Calculated properties

compound, symmetry, case, theory, result
SnO2, P3221, -, DFT (PBEsol), highest zone-center phonon frequency of the computed cell 751.6 cm^-1
HfSnSe4, -, 2D form, PET-MAD-S 1.6 (machine-learned potential), highest zone-center phonon frequency of the computed cell 243.1 cm^-1
monoclinic NaLi3Nb4O12, "C2, no. 5", -, r2SCAN meta-GGA, highest zone-center phonon frequency of the computed cell 828.8 cm^-1
tetragonal BST50, "I4mm, no. 107", -, DFT (PBEsol), highest zone-center phonon frequency of the computed cell 787.4 cm^-1
cubic ordered Al0.75Ga0.25P, "P-43m, no. 215", -, DFT (PBE), highest zone-center phonon frequency of the computed cell 425.1 cm^-1; energy relative to the composition-weighted average of AlP and GaP in their F-43m forms 2.252 meV/atom
cubic ordered AgI0.25Br0.75, "Pm-3m, no. 221", -, GFN1-xTB (tight binding), highest zone-center phonon frequency of the computed cell 130.6 cm^-1; energy relative to the composition-weighted average of AgBr and AgI in their Fm-3m forms -7.234 meV/atom
cubic ordered SnSe0.25S0.75, "Pm-3m, no. 221", -, DFT-LDA, highest zone-center phonon frequency of the computed cell 114.6 cm^-1
AlN, -, sheet, DFT-LDA, highest zone-center phonon frequency of the computed cell 893.0 cm^-1
tetragonal AlIn2GaAs4, "P-42m, no. 111", -, r2SCAN meta-GGA, highest zone-center phonon frequency of the computed cell 338.9 cm^-1; energy relative to the composition-weighted average of In3GaAs4 and Al3GaAs4 in their P-43m forms 8.469 meV/atom
rhombohedral ordered AlP0.5Sb0.5, "R3m, no. 160", -, r2SCAN meta-GGA, highest zone-center phonon frequency of the computed cell 418.1 cm^-1
triclinic Al2Ga4P3As3, "P1, no. 1", -, r2SCAN meta-GGA, highest zone-center phonon frequency of the computed cell 423.6 cm^-1
Sr2Bi2O4BrCl, Amm2, -, SevenNet-l3i5 (machine-learned potential), highest zone-center phonon frequency of the computed cell 545.9 cm^-1; energy relative to the composition-weighted average of SrBiO2Br and SrBiO2Cl in their Cmcm forms 1.407 meV/atom
wolframite-type scandium niobate, -, -, DFT (PBE), highest zone-center phonon frequency of the computed cell 789.0 cm^-1
cubic ordered CdTe0.25Se0.75, "P-43m, no. 215", -, DFT (PBE), highest zone-center phonon frequency of the computed cell 163.0 cm^-1; energy relative to the composition-weighted average of CdTe and CdSe in their F-43m forms 10.71 meV/atom
monoclinic CdBrCl, "Cm, no. 8", -, PET-MAD-S 1.6+D3(BJ) (machine-learned potential), highest zone-center phonon frequency of the computed cell 216.2 cm^-1; energy relative to the composition-weighted average of CdCl2 and CdBr2 in their R-3m forms 3.327 meV/atom
Na4Li2MnCl8, I4/mmm, -, MACE-MPA-0 (machine-learned potential), highest zone-center phonon frequency of the computed cell 251.2 cm^-1
tetragonal SrCa3Pb2Ti2O12, "P-4, no. 81", -, DFT (PBEsol), highest zone-center phonon frequency of the computed cell 747.3 cm^-1
orthorhombic Hf2ZrTiWN5, "Imm2, no. 44", -, PET-OMat-S (machine-learned potential), highest zone-center phonon frequency of the computed cell 571.9 cm^-1
tetragonal ordered Hf0.25Ti0.75O2, "I-42m, no. 121", -, DFT (PBEsol), highest zone-center phonon frequency of the computed cell 788.8 cm^-1
orthorhombic Cs3CuAu2Zr3N6, "C222, no. 21", -, MACE-MPA-0 (machine-learned potential), highest zone-center phonon frequency of the computed cell 500.7 cm^-1
orthorhombic CaPbSnHfO6, "Pmm2, no. 25", -, MACE-MPA-0 (machine-learned potential), highest zone-center phonon frequency of the computed cell 750.2 cm^-1
rhombohedral ordered CoSi0.25Ge0.75, "R3, no. 146", -, vdW-DF-cx, highest zone-center phonon frequency of the computed cell 395.9 cm^-1; energy relative to the composition-weighted average of CoSi and CoGe in their P213 forms 18.31 meV/atom
trigonal B2AsSb, "P3m1, no. 156", -, SevenNet-l3i5 (machine-learned potential), highest zone-center phonon frequency of the computed cell 697.7 cm^-1
orthorhombic BaCaF2Cl2, "Imma, no. 74", -, DFT (PBE), highest zone-center phonon frequency of the computed cell 325.9 cm^-1
orthorhombic Cs2Ag2I3Cl3, "Fmm2, no. 42", -, MACE-MPA-0+D3(BJ) (machine-learned potential), highest zone-center phonon frequency of the computed cell 279.9 cm^-1
monoclinic Mg2SnSiN4, "Pc, no. 7", -, r2SCAN meta-GGA, highest zone-center phonon frequency of the computed cell 844.7 cm^-1
monoclinic strontium sulfite, "P21/m, no. 11", -, DFT (PBE), highest zone-center phonon frequency of the computed cell 918.6 cm^-1
PbGeS2, -, 2D form, DFT-LDA, highest zone-center phonon frequency of the computed cell 352.1 cm^-1
trigonal Sc3Ga2B4Al3N12, "P3, no. 143", -, MACE-MPA-0 (machine-learned potential), highest zone-center phonon frequency of the computed cell 918.2 cm^-1
InGaO3, R3c, -, DFT (PBEsol), highest zone-center phonon frequency of the computed cell 632.3 cm^-1; energy relative to the composition-weighted average of Ga2O3 and In2O3 in their R-3c forms 21.30 meV/atom
HfTiSnSiO8, I-4m2, -, SevenNet-0+D3(BJ) (machine-learned potential), highest zone-center phonon frequency of the computed cell 962.8 cm^-1
Ca12SiGe3O4, Pmm2, -, SevenNet-0+D3(BJ) (machine-learned potential), highest zone-center phonon frequency of the computed cell 375.9 cm^-1; energy relative to the composition-weighted average of Ca3SiO and Ca3GeO in their Imma forms -1.446 meV/atom